Computed values

1. reaction Ru(Me-amd)2(CO)2* → Ru(CH3NC(CH3)NCH2)(Me-amd)(CO)2* + H* on Ru(10-15), Me-amd: N,N'-dimethylacetamidinate: r2SCAN+rVV10//rev-vdW-DF2 (remark: this method puts whole depositions too far uphill) energy of reaction with all species adsorbed separately -0.34 eV
2. TiN(111) surface with a full O monolayer at bulk-continuation N sites, one in three O present as O-H, reaction O-H* + Ru(tmm)(CO)3 → O-Ru(CO)3(tmm·H)* (Ru(tmm)(CO)3 = tricarbonyl(trimethylenemethane)ruthenium), surface cell area 0.93 nm²: RPBE//r2SCAN+rVV10 (remark: not checked against measurements) E(adsorbed products) − E(separated reactants) 0.97 eV
3. reaction of adsorbed WBr5 with adsorbed Si(CH3)3 to form adsorbed WBr4 and SiBr(CH3)3 on W(110): r2SCAN+rVV10//rev-vdW-DF2 (remark: this method puts whole depositions too far uphill) energy of reaction with all species adsorbed separately 0.75 eV
4. a-Si2N2O with mixed termination (1.7 NH2 + 3.4 OH + 3.4 NH per nm²), reaction O-H* + MoOCl4 → O-MoOCl3* + HCl, surface cell area 1.18 nm²: optB88-vdW//r2SCAN+rVV10 (remark: not checked against measurements; its edge-sharing tetrahedra may be unusually reactive; one patch of a glass that a learned potential made; the slab has a lower form) overall reaction energy, separated reactants to separated products -0.57 eV